Relaxed structures from a DFT study of Sb at the Σ13 (320)[001] symmetric tilt grain boundary in fcc Cu

They can include metastable forms and reference structures, such as a clean host or a free molecule. Learned potentials proposed many of the starting structures, and made any amorphous part.

A periodic cell (Cu149Sb), relaxed in r2SCAN with the first 24 atoms held:
150
Lattice="5.3635 6.4461 0 -5.3635 6.4461 0 0 0 25.2424" pbc="T T T"
Cu -1.787 2.502 0
Cu 1.788 2.502 0
Cu -3.575 6.273 0
Cu 0 6.273 0
Cu 3.576 6.273 0
Cu 0 8.948 0
Cu -1.787 4.928 1.133
Cu 1.788 4.928 1.133
Cu 0 11.374 1.133
Cu 0 1.008 1.271
Cu -1.787 7.453 1.271
Cu 1.788 7.454 1.271
Cu 0 3.432 1.736
Cu -1.787 9.878 1.736
Cu 1.788 9.878 1.736
Cu 0 3.432 23.506
Cu -1.787 9.878 23.506
Cu 1.788 9.878 23.506
Cu 0 1.008 23.971
Cu -1.787 7.453 23.971
Cu 1.788 7.454 23.971
Cu -1.787 4.928 24.109
Cu 1.788 4.928 24.109
Cu 0 11.374 24.109
Cu -3.576 5.951 2.443
Cu 0.001 5.95 2.443
Cu 3.576 5.952 2.444
Cu -3.575 8.448 2.706
Cu 0 8.448 2.707
Cu 3.576 8.448 2.707
Cu -1.785 4.423 3.428
Cu 1.788 4.423 3.43
Cu -0.002 10.869 3.428
Cu 0 0.504 3.803
Cu -1.787 6.951 3.802
Cu 1.787 6.952 3.804
Cu 0.002 2.952 4.268
Cu -1.79 9.398 4.269
Cu 1.788 9.401 4.266
Cu -3.575 5.433 4.862
Cu 0.003 5.435 4.867
Cu 3.573 5.436 4.867
Cu -3.575 7.928 5.241
Cu -0.002 7.93 5.241
Cu 3.577 7.931 5.242
Cu -1.781 3.939 5.831
Cu 1.788 3.936 5.838
Cu -0.006 10.384 5.831
Cu -1.787 6.425 6.285
Cu 1.787 6.429 6.291
Cu -0.001 12.87 6.286
Cu 0.005 2.463 6.741
Cu -1.793 8.909 6.741
Cu 1.788 8.912 6.731
Cu -3.575 4.923 7.311
Cu 0.009 4.923 7.332
Cu 3.567 4.923 7.331
Cu -3.576 7.411 7.712
Cu -0.004 7.414 7.711
Cu 3.578 7.413 7.711
Cu 1.788 3.444 8.314
Cu -1.78 3.451 8.282
Cu -0.007 9.897 8.282
Cu -1.783 5.899 8.769
Cu 1.788 5.899 8.783
Cu -0.004 12.345 8.77
Cu 1.787 8.417 9.142
Cu 0.003 1.974 9.159
Cu -1.791 8.421 9.159
Cu -3.575 4.431 9.787
Cu 0.017 4.404 9.869
Cu 3.559 4.404 9.87
Cu -3.576 6.92 10.149
Cu -0.003 6.891 10.147
Cu 3.579 6.889 10.148
Cu -1.767 2.963 10.754
Cu -0.021 9.41 10.754
Cu 1.788 2.966 10.872
Cu -1.758 5.429 11.305
Cu 1.787 5.385 11.343
Cu -0.027 11.874 11.305
Cu -0.02 1.492 11.482
Cu -1.768 7.939 11.482
Cu 1.788 7.874 11.46
Cu 0.033 3.891 12.623
Cu 0.004 6.569 12.621
Cu 3.572 6.569 12.622
Cu -3.574 6.69 12.622
Cu -1.821 10.339 12.62
Sb 1.789 10.332 12.622
Cu -0.019 1.492 13.762
Cu -1.767 7.939 13.761
Cu 1.787 7.875 13.781
Cu -1.759 5.429 13.938
Cu 1.787 5.385 13.9
Cu -0.029 11.875 13.939
Cu 1.789 2.966 14.372
Cu -1.767 2.963 14.489
Cu -0.02 9.41 14.489
Cu -3.574 6.919 15.094
Cu -0.003 6.89 15.096
Cu 3.578 6.89 15.094
Cu 0.017 4.404 15.374
Cu 3.558 4.404 15.374
Cu -3.575 4.431 15.455
Cu 0.004 1.974 16.084
Cu -1.791 8.42 16.084
Cu 1.788 8.416 16.101
Cu -1.783 5.898 16.474
Cu 1.788 5.898 16.461
Cu -0.005 12.345 16.474
Cu 1.788 3.443 16.929
Cu -1.781 3.45 16.96
Cu -0.008 9.897 16.96
Cu -3.575 7.411 17.531
Cu -0.002 7.412 17.533
Cu 3.578 7.413 17.532
Cu -3.576 4.923 17.932
Cu 0.009 4.921 17.911
Cu 3.566 4.923 17.912
Cu 0.005 2.462 18.501
Cu -1.792 8.908 18.502
Cu 1.787 8.911 18.511
Cu -1.786 6.423 18.958
Cu 1.788 6.428 18.953
Cu -0.001 12.87 18.957
Cu -1.781 3.938 19.411
Cu 1.788 3.935 19.404
Cu -0.007 10.385 19.411
Cu -3.575 7.927 20.002
Cu -0.001 7.93 20.001
Cu 3.577 7.93 20.001
Cu -3.576 5.433 20.381
Cu 0.003 5.435 20.375
Cu 3.572 5.436 20.376
Cu 0.003 2.952 20.973
Cu -1.789 9.398 20.974
Cu 1.788 9.401 20.975
Cu 0 0.505 21.44
Cu -1.787 6.951 21.44
Cu 1.788 6.952 21.438
Cu -1.785 4.423 21.814
Cu 1.788 4.423 21.812
Cu -0.003 10.87 21.814
Cu -3.575 8.448 22.537
Cu 0.001 8.448 22.535
Cu 3.575 8.449 22.535
Cu -3.575 5.951 22.799
Cu 0.001 5.951 22.799
Cu 3.575 5.952 22.799

A periodic cell (Cu149Sb), relaxed in r2SCAN with the first 24 atoms held:
150
Lattice="5.3635 6.4461 0 -5.3635 6.4461 0 0 0 25.2424" pbc="T T T"
Cu -1.787 2.502 0
Cu 1.788 2.502 0
Cu -3.575 6.273 0
Cu 0 6.273 0
Cu 3.576 6.273 0
Cu 0 8.948 0
Cu -1.787 4.928 1.133
Cu 1.788 4.928 1.133
Cu 0 11.374 1.133
Cu 0 1.008 1.271
Cu -1.787 7.453 1.271
Cu 1.788 7.454 1.271
Cu 0 3.432 1.736
Cu -1.787 9.878 1.736
Cu 1.788 9.878 1.736
Cu 0 3.432 23.506
Cu -1.787 9.878 23.506
Cu 1.788 9.878 23.506
Cu 0 1.008 23.971
Cu -1.787 7.453 23.971
Cu 1.788 7.454 23.971
Cu -1.787 4.928 24.109
Cu 1.788 4.928 24.109
Cu 0 11.374 24.109
Cu -3.575 5.95 2.444
Cu 0 5.95 2.446
Cu 3.575 5.95 2.445
Cu -3.574 8.447 2.706
Cu 0 8.448 2.708
Cu 3.574 8.447 2.707
Cu -1.787 4.421 3.431
Cu 1.786 4.421 3.431
Cu 0 10.866 3.431
Cu 0 0.504 3.799
Cu -1.787 6.949 3.806
Cu 1.787 6.949 3.806
Cu 0 2.949 4.268
Cu -1.789 9.397 4.274
Cu 1.789 9.397 4.274
Cu -3.572 5.43 4.865
Cu 0 5.431 4.872
Cu 3.573 5.429 4.865
Cu -3.577 7.925 5.242
Cu 0 7.925 5.245
Cu 3.576 7.925 5.243
Cu -1.781 3.933 5.84
Cu 1.781 3.933 5.839
Cu 0.001 10.379 5.838
Cu -1.787 6.42 6.291
Cu 1.786 6.418 6.293
Cu 0 12.863 6.274
Cu 0 2.459 6.744
Cu -1.789 8.904 6.744
Cu 1.789 8.903 6.744
Cu -3.566 4.913 7.324
Cu 0 4.918 7.345
Cu 3.567 4.913 7.324
Cu -3.583 7.408 7.705
Cu -0.001 7.401 7.72
Cu 3.582 7.406 7.706
Cu -1.779 3.445 8.311
Cu 1.78 3.445 8.311
Cu 0 9.882 8.297
Cu 0.001 12.344 8.741
Cu -1.793 5.898 8.792
Cu 1.793 5.898 8.794
Cu 0 1.978 9.166
Cu -1.819 8.403 9.151
Cu 1.819 8.403 9.151
Cu -3.553 4.429 9.83
Cu 3.554 4.429 9.831
Cu 0 4.398 9.89
Cu -3.614 6.897 10.142
Cu 3.614 6.896 10.143
Cu -0.001 6.853 10.158
Cu -1.782 2.977 10.849
Cu 1.781 2.978 10.848
Sb 0.001 9.442 11.167
Cu 0.001 11.967 11.33
Cu -1.794 5.369 11.359
Cu 1.795 5.367 11.359
Cu 0 1.526 11.505
Cu -1.88 7.822 11.482
Cu 1.879 7.819 11.482
Cu -0.003 3.902 12.633
Cu -3.585 6.569 12.65
Cu 0 6.564 12.633
Cu 3.587 6.569 12.65
Cu -1.923 10.39 12.77
Cu 1.924 10.39 12.77
Cu 0.001 1.471 13.774
Cu -1.803 7.953 13.769
Cu 1.803 7.954 13.768
Cu -1.763 5.434 13.93
Cu 1.762 5.435 13.929
Cu 0.001 11.856 13.936
Cu -1.753 2.99 14.412
Cu 1.755 2.99 14.413
Cu 0 9.437 14.428
Cu -3.573 6.914 15.1
Cu 0 6.929 15.089
Cu 3.574 6.915 15.1
Cu -3.559 4.426 15.376
Cu 0 4.435 15.392
Cu 3.559 4.426 15.376
Cu 0.001 1.993 16.082
Cu -1.791 8.446 16.079
Cu 1.791 8.446 16.079
Cu -1.782 5.922 16.47
Cu 1.783 5.923 16.47
Cu 0 12.359 16.466
Cu -1.783 3.466 16.939
Cu 1.783 3.468 16.938
Cu -0.001 9.915 16.932
Cu -3.575 7.431 17.526
Cu -0.001 7.436 17.526
Cu 3.576 7.432 17.525
Cu -3.574 4.936 17.905
Cu 0 4.94 17.913
Cu 3.573 4.937 17.905
Cu 0.001 2.477 18.5
Cu -1.788 8.925 18.497
Cu 1.788 8.925 18.497
Cu 0 12.884 18.95
Cu -1.788 6.44 18.953
Cu 1.788 6.44 18.953
Cu -1.787 3.95 19.402
Cu 1.787 3.95 19.403
Cu 0 10.395 19.399
Cu -3.574 7.939 19.997
Cu 0 7.939 19.998
Cu 3.576 7.939 19.996
Cu -3.576 5.443 20.37
Cu 0 5.444 20.374
Cu 3.576 5.444 20.371
Cu 0.001 2.96 20.971
Cu -1.788 9.407 20.969
Cu 1.788 9.406 20.969
Cu 0 0.512 21.437
Cu -1.788 6.957 21.438
Cu 1.788 6.957 21.438
Cu -1.788 4.428 21.81
Cu 1.788 4.429 21.811
Cu 0 10.875 21.81
Cu -3.575 8.451 22.534
Cu 0.001 8.452 22.533
Cu 3.575 8.451 22.533
Cu -3.576 5.953 22.797
Cu 0 5.954 22.798
Cu 3.576 5.953 22.797

A periodic cell (Cu149Sb), relaxed in r2SCAN with the first 24 atoms held:
150
Lattice="5.3635 6.4461 0 -5.3635 6.4461 0 0 0 25.2424" pbc="T T T"
Cu -1.787 2.502 0
Cu 1.788 2.502 0
Cu -3.575 6.273 0
Cu 0 6.273 0
Cu 3.576 6.273 0
Cu 0 8.948 0
Cu -1.787 4.928 1.133
Cu 1.788 4.928 1.133
Cu 0 11.374 1.133
Cu 0 1.008 1.271
Cu -1.787 7.453 1.271
Cu 1.788 7.454 1.271
Cu 0 3.432 1.736
Cu -1.787 9.878 1.736
Cu 1.788 9.878 1.736
Cu 0 3.432 23.506
Cu -1.787 9.878 23.506
Cu 1.788 9.878 23.506
Cu 0 1.008 23.971
Cu -1.787 7.453 23.971
Cu 1.788 7.454 23.971
Cu -1.787 4.928 24.109
Cu 1.788 4.928 24.109
Cu 0 11.374 24.109
Cu -3.573 5.946 2.442
Cu 0 5.947 2.443
Cu 3.574 5.946 2.442
Cu -3.575 8.442 2.705
Cu 0 8.444 2.707
Cu 3.575 8.443 2.706
Cu -1.784 4.413 3.427
Cu 1.785 4.412 3.427
Cu 0.001 10.862 3.426
Cu 0.001 0.492 3.797
Cu -1.786 6.942 3.8
Cu 1.786 6.942 3.801
Cu 0 2.938 4.265
Cu -1.789 9.388 4.266
Cu 1.79 9.389 4.267
Cu -3.568 5.419 4.861
Cu 0.002 5.419 4.863
Cu 3.569 5.419 4.861
Cu -3.576 7.91 5.236
Cu 0 7.916 5.241
Cu 3.576 7.909 5.237
Cu -1.779 3.915 5.834
Cu 1.781 3.915 5.833
Cu 0.001 10.368 5.824
Cu -1.78 6.406 6.283
Cu 1.781 6.405 6.284
Cu 0 12.849 6.27
Cu 0 2.434 6.738
Cu -1.793 8.886 6.732
Cu 1.794 8.884 6.732
Cu -3.561 4.897 7.312
Cu 0 4.893 7.331
Cu 3.563 4.898 7.312
Cu -3.573 7.385 7.705
Cu 0 7.383 7.715
Cu 3.573 7.384 7.706
Cu -1.775 3.415 8.302
Cu 1.777 3.415 8.3
Cu 0 9.861 8.258
Cu 0.001 12.333 8.72
Cu -1.777 5.87 8.776
Cu 1.778 5.871 8.777
Cu -1.793 8.388 9.15
Cu 0.001 1.96 9.161
Cu 1.793 8.388 9.15
Cu -3.521 4.367 9.805
Cu 3.521 4.367 9.803
Cu 0.002 4.377 9.888
Cu -3.554 6.911 10.144
Cu 3.555 6.91 10.145
Cu 0 6.861 10.16
Cu -0.001 9.309 10.734
Cu -1.799 2.973 10.864
Cu 1.799 2.974 10.862
Cu -1.77 5.395 11.355
Cu 1.771 5.396 11.356
Sb -0.001 11.761 11.423
Cu 0.001 1.559 11.505
Cu -1.782 7.927 11.49
Cu 1.782 7.928 11.49
Cu 0 3.914 12.642
Cu 0 6.603 12.632
Cu -3.521 6.662 12.676
Cu 3.522 6.664 12.678
Cu -1.926 10.295 12.72
Cu 1.925 10.295 12.72
Cu 0.002 1.515 13.79
Cu -1.766 7.96 13.778
Cu 1.765 7.96 13.778
Cu -1.763 5.422 13.927
Cu 1.763 5.423 13.928
Cu 0 11.903 14.031
Cu -1.777 2.985 14.416
Cu 1.779 2.986 14.417
Cu -0.001 9.455 14.434
Cu -3.557 6.929 15.119
Cu 0 6.92 15.101
Cu 3.558 6.93 15.119
Cu -3.555 4.429 15.383
Cu 0 4.421 15.387
Cu 3.554 4.43 15.384
Cu 0.001 1.991 16.099
Cu -1.783 8.448 16.095
Cu 1.783 8.449 16.094
Cu -1.776 5.92 16.477
Cu 1.776 5.92 16.477
Cu 0 12.372 16.489
Cu -1.784 3.465 16.941
Cu 1.784 3.465 16.942
Cu 0 9.925 16.941
Cu -3.57 7.435 17.543
Cu 0 7.437 17.535
Cu 3.57 7.435 17.543
Cu -3.569 4.94 17.911
Cu 0 4.936 17.919
Cu 3.568 4.94 17.912
Cu 0 2.478 18.51
Cu -1.785 8.929 18.507
Cu 1.786 8.929 18.506
Cu -1.784 6.441 18.961
Cu 1.784 6.441 18.961
Cu 0 12.886 18.96
Cu -1.787 3.95 19.406
Cu 1.788 3.949 19.406
Cu 0 10.4 19.404
Cu -3.573 7.941 20.006
Cu 0.001 7.941 20.005
Cu 3.575 7.941 20.006
Cu -3.574 5.444 20.374
Cu 0.001 5.443 20.379
Cu 3.575 5.445 20.375
Cu 0.001 2.961 20.976
Cu -1.786 9.408 20.975
Cu 1.787 9.408 20.975
Cu 0.001 0.512 21.441
Cu -1.787 6.958 21.443
Cu 1.787 6.959 21.444
Cu -1.788 4.429 21.812
Cu 1.788 4.429 21.812
Cu 0.001 10.876 21.812
Cu -3.575 8.452 22.539
Cu 0.001 8.452 22.538
Cu 3.576 8.452 22.538
Cu -3.576 5.953 22.799
Cu 0 5.955 22.801
Cu 3.576 5.954 22.799

A periodic cell (Cu150Sb), relaxed in r2SCAN with the first 24 atoms held:
151
Lattice="5.3635 6.4461 0 -5.3635 6.4461 0 0 0 25.2424" pbc="T T T"
Cu -1.787 2.502 0
Cu 1.788 2.502 0
Cu -3.575 6.273 0
Cu 0 6.273 0
Cu 3.576 6.273 0
Cu 0 8.948 0
Cu -1.787 4.928 1.133
Cu 1.788 4.928 1.133
Cu 0 11.374 1.133
Cu 0 1.008 1.271
Cu -1.787 7.453 1.271
Cu 1.788 7.454 1.271
Cu 0 3.432 1.736
Cu -1.787 9.878 1.736
Cu 1.788 9.878 1.736
Cu 0 3.432 23.506
Cu -1.787 9.878 23.506
Cu 1.788 9.878 23.506
Cu 0 1.008 23.971
Cu -1.787 7.453 23.971
Cu 1.788 7.454 23.971
Cu -1.787 4.928 24.109
Cu 1.788 4.928 24.109
Cu 0 11.374 24.109
Cu -3.577 5.948 2.433
Cu 0.001 5.948 2.433
Cu 3.576 5.952 2.432
Cu -3.573 8.443 2.69
Cu -0.002 8.444 2.69
Cu 3.576 8.444 2.692
Cu -1.787 4.416 3.404
Cu 1.793 4.417 3.414
Cu -0.004 10.863 3.414
Cu 0.001 0.499 3.785
Cu -1.787 6.937 3.787
Cu 1.788 6.944 3.783
Cu 0.007 2.943 4.239
Cu -1.788 9.387 4.246
Cu 1.781 9.389 4.239
Cu -3.581 5.421 4.841
Cu 0.008 5.421 4.841
Cu 3.576 5.431 4.838
Cu -3.567 7.911 5.214
Cu -0.007 7.911 5.212
Cu 3.576 7.921 5.216
Cu -1.787 3.928 5.765
Cu 1.801 3.925 5.803
Cu -0.011 10.37 5.803
Cu -1.787 6.39 6.262
Cu 1.79 6.417 6.256
Cu -0.002 12.864 6.257
Cu 0.021 2.449 6.683
Cu -1.787 8.885 6.705
Cu 1.767 8.894 6.683
Cu -3.597 4.903 7.291
Cu 0.023 4.904 7.291
Cu 3.577 4.919 7.279
Cu -3.558 7.38 7.674
Cu -0.017 7.38 7.673
Cu 3.576 7.414 7.68
Cu -1.787 3.444 8.122
Cu 1.82 3.427 8.251
Cu -0.03 9.872 8.251
Cu 1.804 5.89 8.729
Cu -0.014 12.336 8.73
Cu -1.787 5.845 8.753
Cu 0.05 1.948 9.078
Cu -1.787 8.373 9.127
Cu 1.74 8.395 9.078
Cu 0.078 4.384 9.813
Cu 3.577 4.408 9.785
Cu 1.712 10.83 9.813
Cu -3.593 6.859 10.119
Cu 0.02 6.86 10.117
Cu 3.577 6.896 10.112
Cu -1.788 2.936 10.387
Cu 1.874 2.939 10.769
Cu -0.084 9.384 10.768
Cu -1.787 5.305 11.214
Cu 1.869 5.415 11.281
Cu -0.079 11.861 11.282
Cu 0.008 1.528 11.434
Cu -1.787 7.833 11.445
Cu 1.782 7.975 11.434
Cu 0.372 3.869 12.522
Cu 1.416 10.313 12.522
Cu -1.787 2.713 12.631
Cu -3.651 6.588 12.573
Cu 0.08 6.588 12.571
Cu 3.577 6.607 12.611
Cu -1.786 10.322 12.603
Cu -1.786 7.933 13.729
Cu 0.008 1.501 13.789
Sb -1.785 5.215 13.832
Cu 1.782 7.946 13.788
Cu 1.849 5.387 13.917
Cu -0.059 11.833 13.917
Cu 1.831 2.944 14.439
Cu -0.04 9.391 14.439
Cu -1.788 2.814 14.91
Cu 3.576 6.831 15.11
Cu -3.594 6.862 15.102
Cu 0.021 6.862 15.101
Cu 3.576 4.371 15.418
Cu 0.09 4.341 15.492
Cu 1.699 10.789 15.49
Cu -1.786 8.358 16.089
Cu 0.069 1.902 16.165
Cu 1.72 8.348 16.166
Cu -1.786 5.831 16.537
Cu 1.799 5.855 16.499
Cu -0.01 12.301 16.499
Cu 1.829 3.394 16.991
Cu -0.039 9.841 16.99
Cu -1.787 3.404 17.155
Cu 3.576 7.379 17.547
Cu -3.549 7.345 17.566
Cu -0.025 7.344 17.566
Cu -3.604 4.877 17.972
Cu 0.029 4.876 17.973
Cu 3.576 4.891 17.951
Cu -1.786 8.856 18.53
Cu 0.031 2.419 18.561
Cu 1.759 8.864 18.562
Cu -1.787 6.366 19
Cu 1.796 6.395 18.981
Cu -0.007 12.842 18.982
Cu 1.809 3.903 19.441
Cu -0.02 10.35 19.441
Cu -1.788 3.91 19.491
Cu -3.565 7.891 20.03
Cu -0.009 7.891 20.031
Cu 3.576 7.907 20.02
Cu -3.59 5.408 20.409
Cu 0.015 5.406 20.408
Cu 3.576 5.416 20.403
Cu 0.01 2.933 21.002
Cu -1.787 9.372 20.996
Cu 1.779 9.379 21.003
Cu -0.002 0.491 21.456
Cu -1.788 6.925 21.462
Cu 1.79 6.937 21.455
Cu -1.788 4.41 21.842
Cu 1.798 4.408 21.83
Cu -0.009 10.854 21.83
Cu 3.576 8.44 22.546
Cu -3.574 8.439 22.55
Cu -0.001 8.438 22.551
Cu -3.58 5.945 22.812
Cu 0.005 5.944 22.81
Cu 3.576 5.949 22.81

A periodic cell (Cu149Sb), relaxed in r2SCAN with the first 24 atoms held:
150
Lattice="5.3635 6.4461 0 -5.3635 6.4461 0 0 0 25.2424" pbc="T T T"
Cu -1.787 2.502 0
Cu 1.788 2.502 0
Cu -3.575 6.273 0
Cu 0 6.273 0
Cu 3.576 6.273 0
Cu 0 8.948 0
Cu -1.787 4.928 1.133
Cu 1.788 4.928 1.133
Cu 0 11.374 1.133
Cu 0 1.008 1.271
Cu -1.787 7.453 1.271
Cu 1.788 7.454 1.271
Cu 0 3.432 1.736
Cu -1.787 9.878 1.736
Cu 1.788 9.878 1.736
Cu 0 3.432 23.506
Cu -1.787 9.878 23.506
Cu 1.788 9.878 23.506
Cu 0 1.008 23.971
Cu -1.787 7.453 23.971
Cu 1.788 7.454 23.971
Cu -1.787 4.928 24.109
Cu 1.788 4.928 24.109
Cu 0 11.374 24.109
Cu -3.575 5.909 2.444
Cu 0.003 5.909 2.451
Cu 3.573 5.91 2.452
Cu -3.576 8.4 2.689
Cu -0.001 8.398 2.693
Cu 3.577 8.399 2.693
Cu -1.778 4.348 3.42
Cu 1.788 4.346 3.425
Cu -0.009 10.793 3.419
Cu 0.001 0.406 3.796
Cu -1.787 6.853 3.794
Cu 1.787 6.856 3.804
Cu 0.005 2.847 4.246
Cu -1.794 9.294 4.245
Cu 1.788 9.296 4.236
Cu -3.576 5.293 4.849
Cu 0.01 5.296 4.877
Cu 3.567 5.295 4.877
Cu -3.575 7.777 5.204
Cu -0.006 7.777 5.206
Cu 3.581 7.776 5.207
Cu -1.777 3.774 5.817
Cu 1.788 3.772 5.845
Cu -0.009 10.22 5.817
Cu -1.791 6.217 6.271
Cu 1.787 6.219 6.298
Cu 0.003 12.662 6.273
Cu 0.008 2.271 6.671
Cu -1.796 8.718 6.67
Cu 1.787 8.713 6.65
Cu -3.574 4.699 7.302
Cu 0.011 4.674 7.386
Cu 3.566 4.674 7.386
Cu -3.576 7.182 7.643
Cu -0.015 7.153 7.639
Cu 3.589 7.152 7.64
Cu -1.762 3.192 8.269
Cu -0.025 9.638 8.268
Cu 1.788 3.194 8.371
Cu -1.777 5.641 8.796
Cu 1.788 5.589 8.835
Cu -0.008 12.087 8.797
Cu -0.014 1.699 8.993
Cu -1.774 8.146 8.994
Cu 1.788 8.067 8.957
Cu 0.03 4.014 10.128
Cu 0.004 6.685 10.102
Cu 3.573 6.685 10.102
Cu -3.574 6.813 10.109
Sb 1.788 10.449 10.142
Cu -1.817 10.462 10.126
Cu -0.028 1.516 11.267
Cu 1.788 7.908 11.274
Cu -1.757 7.963 11.267
Cu 1.787 5.414 11.39
Cu -1.741 5.456 11.43
Cu -0.046 11.902 11.43
Cu 1.789 2.968 11.843
Cu -1.774 2.968 11.986
Cu -0.012 9.415 11.989
Cu -3.574 6.892 12.586
Cu 0.009 6.861 12.587
Cu 3.568 6.862 12.585
Cu 0.024 4.359 12.875
Cu 3.552 4.359 12.876
Cu -3.575 4.391 12.961
Cu -0.002 1.9 13.59
Cu -1.783 8.345 13.591
Cu 1.789 8.345 13.604
Cu -1.774 5.808 13.971
Cu 1.789 5.804 13.966
Cu -0.012 12.254 13.971
Cu 1.789 3.331 14.434
Cu -1.781 3.344 14.474
Cu -0.005 9.79 14.474
Cu -3.574 7.268 15.023
Cu 0.003 7.272 15.03
Cu 3.575 7.274 15.029
Cu -3.575 4.772 15.448
Cu 0.012 4.768 15.429
Cu 3.565 4.769 15.43
Cu 0.005 2.284 16.006
Cu -1.791 8.73 16.007
Cu 1.788 8.736 16.018
Cu -1.783 6.222 16.463
Cu 1.788 6.227 16.462
Cu -0.003 12.668 16.463
Cu -1.781 3.73 16.944
Cu 1.788 3.726 16.934
Cu -0.006 10.176 16.944
Cu -3.575 7.679 17.489
Cu 0 7.683 17.493
Cu 3.577 7.683 17.492
Cu -3.575 5.174 17.92
Cu 0.005 5.177 17.916
Cu 3.572 5.178 17.916
Cu 0.003 2.681 18.47
Cu -1.789 9.126 18.471
Cu 1.788 9.13 18.474
Cu 0 0.188 18.946
Cu -1.787 6.633 18.945
Cu 1.788 6.637 18.946
Cu -1.785 4.122 19.396
Cu 1.789 4.122 19.394
Cu -0.002 10.569 19.397
Cu -3.575 8.088 19.979
Cu 0 8.088 19.981
Cu 3.576 8.089 19.981
Cu -3.575 5.581 20.375
Cu 0.001 5.582 20.375
Cu 3.575 5.583 20.376
Cu 0.001 3.07 20.957
Cu -1.789 9.516 20.957
Cu 1.788 9.517 20.958
Cu 0.001 0.607 21.437
Cu -1.788 7.053 21.437
Cu 1.788 7.053 21.438
Cu -1.787 4.507 21.805
Cu 1.788 4.509 21.804
Cu 0 10.954 21.805
Cu -3.575 8.503 22.525
Cu 0 8.503 22.525
Cu 3.576 8.502 22.525
Cu -3.576 5.994 22.803
Cu -0.001 5.994 22.803
Cu 3.576 5.994 22.803

A periodic cell (Cu150Sb), relaxed in r2SCAN with the first 24 atoms held:
151
Lattice="5.3635 6.4461 0 -5.3635 6.4461 0 0 0 25.2424" pbc="T T T"
Cu -1.787 2.502 0
Cu 1.788 2.502 0
Cu -3.575 6.273 0
Cu 0 6.273 0
Cu 3.576 6.273 0
Cu 0 8.948 0
Cu -1.787 4.928 1.133
Cu 1.788 4.928 1.133
Cu 0 11.374 1.133
Cu 0 1.008 1.271
Cu -1.787 7.453 1.271
Cu 1.788 7.454 1.271
Cu 0 3.432 1.736
Cu -1.787 9.878 1.736
Cu 1.788 9.878 1.736
Cu 0 3.432 23.506
Cu -1.787 9.878 23.506
Cu 1.788 9.878 23.506
Cu 0 1.008 23.971
Cu -1.787 7.453 23.971
Cu 1.788 7.454 23.971
Cu -1.787 4.928 24.109
Cu 1.788 4.928 24.109
Cu 0 11.374 24.109
Cu -3.574 5.945 2.433
Cu 0.001 5.948 2.431
Cu 3.575 5.945 2.432
Cu -3.578 8.44 2.691
Cu 0.001 8.44 2.689
Cu 3.578 8.44 2.69
Cu -1.783 4.413 3.413
Cu 1.785 4.411 3.412
Cu 0.002 10.856 3.401
Cu 0 0.483 3.786
Cu -1.787 6.937 3.783
Cu 1.791 6.938 3.782
Cu -0.001 2.934 4.245
Cu -1.793 9.38 4.235
Cu 1.796 9.381 4.235
Cu -3.569 5.413 4.842
Cu 0.004 5.42 4.835
Cu 3.572 5.409 4.837
Cu -3.586 7.898 5.21
Cu 0.003 7.911 5.209
Cu 3.585 7.901 5.212
Cu -1.778 3.917 5.799
Cu 1.779 3.908 5.798
Cu 0.003 10.362 5.759
Cu 1.793 6.402 6.249
Cu -1.781 6.402 6.255
Cu -0.006 12.82 6.267
Cu -0.004 2.422 6.702
Cu -1.806 8.875 6.672
Cu 1.813 8.881 6.678
Cu -3.56 4.896 7.295
Cu 0.008 4.899 7.269
Cu 3.556 4.879 7.288
Cu -3.598 7.36 7.662
Cu 0.013 7.394 7.669
Cu 3.591 7.357 7.677
Cu 0.004 9.872 8.108
Cu -1.763 3.417 8.237
Cu 1.76 3.39 8.248
Cu -1.763 5.87 8.727
Cu 1.782 5.861 8.718
Cu -0.016 12.261 8.788
Cu -0.017 1.902 9.125
Cu -1.819 8.371 9.059
Cu 1.847 8.375 9.075
Cu 3.48 4.34 9.816
Cu -3.513 4.385 9.817
Cu 0.023 4.379 9.756
Cu 3.531 6.817 10.136
Cu -3.559 6.889 10.067
Cu 0.027 6.879 10.103
Cu 0.016 9.356 10.363
Cu -1.712 2.93 10.728
Cu 1.69 2.934 10.799
Cu -1.605 5.363 11.26
Cu 1.69 5.394 11.303
Cu -0.134 11.64 11.325
Cu -1.74 8.026 11.427
Cu 1.805 7.985 11.446
Cu -0.075 1.375 11.457
Cu -3.112 3.804 12.622
Cu -0.009 3.824 12.622
Cu 3.231 3.928 12.623
Sb -3.538 6.465 12.62
Cu 3.481 6.519 12.622
Cu 0.033 6.67 12.621
Cu 0.036 9.306 12.62
Cu -0.075 1.376 13.786
Cu -1.74 8.026 13.814
Cu 1.803 7.985 13.796
Cu 1.688 5.394 13.941
Cu -0.132 11.641 13.918
Cu -1.606 5.364 13.984
Cu 1.692 2.933 14.447
Cu -1.712 2.929 14.516
Cu 0.016 9.357 14.879
Cu 3.531 6.816 15.106
Cu 0.026 6.879 15.14
Cu -3.559 6.886 15.173
Cu 3.48 4.34 15.426
Cu -3.512 4.384 15.428
Cu 0.022 4.379 15.489
Cu -0.017 1.901 16.118
Cu -1.819 8.37 16.182
Cu 1.847 8.374 16.168
Cu -1.764 5.87 16.516
Cu 1.781 5.86 16.525
Cu -0.016 12.26 16.455
Cu -1.763 3.416 17.007
Cu 1.76 3.389 16.995
Cu 0.004 9.87 17.135
Cu -3.597 7.36 17.58
Cu 0.013 7.392 17.574
Cu 3.59 7.356 17.566
Cu -3.561 4.895 17.948
Cu 0.007 4.898 17.974
Cu 3.555 4.879 17.954
Cu -0.004 2.422 18.54
Cu -1.806 8.875 18.57
Cu 1.813 8.88 18.565
Cu -1.782 6.402 18.988
Cu 1.791 6.401 18.994
Cu -0.007 12.82 18.975
Cu -1.778 3.916 19.444
Cu 1.778 3.908 19.444
Cu 0.003 10.361 19.484
Cu -3.586 7.898 20.032
Cu 0.004 7.91 20.033
Cu 3.585 7.9 20.031
Cu -3.571 5.414 20.399
Cu 0.002 5.42 20.409
Cu 3.571 5.409 20.405
Cu -0.001 2.934 20.998
Cu -1.793 9.381 21.008
Cu 1.797 9.381 21.007
Cu -0.001 0.484 21.456
Cu -1.788 6.938 21.458
Cu 1.79 6.938 21.461
Cu -1.784 4.413 21.83
Cu 1.784 4.411 21.83
Cu 0.002 10.857 21.84
Cu -3.577 8.441 22.551
Cu 0.001 8.441 22.553
Cu 3.578 8.44 22.553
Cu -3.574 5.946 22.809
Cu 0 5.949 22.811
Cu 3.575 5.946 22.811
